Simulation summary

| formula | case | method | remark | defect level (+2/+1) above the valence band edge of monolayer WSe₂ [eV] |
|---|---|---|---|---|
| O vacancy near the interface of amorphous HfO₂ on single-layer WSe₂ | d = 6.3 Å from interface 1 into a-HfO₂, local coordination 3 × Hf | HISS | one site in one model; one charge is only metastable; the glass itself may hold the carrier; a nearby site is lower; a lower state of another sort isn't counted; includes a wider rearrangement of the stack; not converged with the cell's size; a lower structure may be missing; the same calculation in HSE06 missed its lab check | 2.43 |